DFT results

According to DFT-PBEsol, tetragonal Au8Cu in I4/mmm, No. 139 has a lowest optical phonon at the zone centre (negative if imaginary) of 58.55 cm⁻¹. According to SevenNet-l3i5 (machine-learned potential), rhombohedral NiPtO3 in R-3, No. 148 (remark: not the ground state) has a lowest optical phonon at the zone centre (negative if imaginary) of 133.4 cm⁻¹. At the PET-MAD-S 1.6 (machine-learned potential) level, monoclinic CsTaSBr4 in C2, No. 5 shows a lowest optical phonon at the zone centre (negative if imaginary) of 41.95 cm⁻¹. At the DFT-PBEsol level, tetragonal Ta2NbMo5 in I4/mmm, No. 139 shows a lowest optical phonon at the zone centre (negative if imaginary) of 127.1 cm⁻¹. According to DFT-PBEsol, Ca4Ga2N in I41/amd has a lowest optical phonon at the zone centre (negative if imaginary) of 56.78 cm⁻¹. At the MACE-MPA-0 (machine-learned potential) level, orthorhombic Ti2NbB4 in Immm, No. 71 shows a lowest optical phonon at the zone centre (negative if imaginary) of 218.6 cm⁻¹. At the DFT-PBEsol level, orthorhombic Ta2NbWRu2 in Cmmm, No. 65 shows a lowest optical phonon at the zone centre (negative if imaginary) of 101.5 cm⁻¹. At the DFT (LDA) level, tetragonal UMn4P2 in P42/mnm, No. 136 shows a lowest optical phonon at the zone centre (negative if imaginary) of 94.73 cm⁻¹. According to PET-OMAD-S (machine-learned potential), hexagonal Ca3PdAl3Ge2 in P-62m, No. 189 has a lowest optical phonon at the zone centre (negative if imaginary) of 115.5 cm⁻¹. According to DFT-PBEsol, tetragonal HfPd2Ag in P4/mmm, No. 123 has a lowest optical phonon at the zone centre (negative if imaginary) of 101.2 cm⁻¹. According to DFT-r2SCAN, tetragonal NiBi4 in P4/nbm, No. 125 (remark: doubtful) has a lowest optical phonon at the zone centre (negative if imaginary) of 18.16 cm⁻¹. At the MACE-MPA-0 (machine-learned potential) level, BaSrPdGa in R3m shows a lowest optical phonon at the zone centre (negative if imaginary) of 55.96 cm⁻¹. According to DFT-PBEsol, tetragonal In4AlP3Sb2 in I-4m2, No. 119 has a lowest optical phonon at the zone centre (negative if imaginary) of 39.73 cm⁻¹. According to SevenNet-0 (machine-learned potential), tetragonal Y2IrSi2 in P4/mbm, No. 127 has a lowest optical phonon at the zone centre (negative if imaginary) of 53.15 cm⁻¹. According to DFT-PBEsol, tetragonal Mo2RuNi in I4/mmm, No. 139 has a lowest optical phonon at the zone centre (negative if imaginary) of 169.9 cm⁻¹. At the DFT-PBEsol level, tetragonal Au5Ag4Ge in P4/mmm, No. 123 shows a lowest optical phonon at the zone centre (negative if imaginary) of 18.43 cm⁻¹. According to DFT-PBEsol, tetragonal VNi in P4/nmm, No. 129 has a lowest optical phonon at the zone centre (negative if imaginary) of 200.1 cm⁻¹. According to PET-OMAD-S (machine-learned potential), monoclinic NbW4Mo in C2/m, No. 12 has a lowest optical phonon at the zone centre (negative if imaginary) of 144.9 cm⁻¹. At the DFT-PBEsol level, monoclinic MgGeN2 (magnesium germanium nitride) in P21/c, No. 14 shows a lowest optical phonon at the zone centre (negative if imaginary) of 119.7 cm⁻¹, a mean electronic relative permittivity of 4.810 and a long-wavelength refractive index (mean over directions) of 2.193. At the PET-MAD-S 1.6 (machine-learned potential) level, monoclinic ZrTi2Te4 in C2/m, No. 12 shows a lowest optical phonon at the zone centre (negative if imaginary) of 67.80 cm⁻¹. At the DFT-r2SCAN level, Mn5Fe2Ni3 in Cmmm (remark: doubtful: this method may have relaxed the cell to another structure than the given one) shows a lowest optical phonon at the zone centre (negative if imaginary) of 76.90 cm⁻¹. At the PET-OMat-S (machine-learned potential) level, VNi3 in Pmmn shows a lowest optical phonon at the zone centre (negative if imaginary) of 135.6 cm⁻¹. According to DFT-PBEsol, Zr5TiZn6 in Cmmm has a lowest optical phonon at the zone centre (negative if imaginary) of 41.66 cm⁻¹. At the DFT-PBEsol level, trigonal Pt2PdTe6 in P-31m, No. 162 shows a lowest optical phonon at the zone centre (negative if imaginary) of 79.81 cm⁻¹.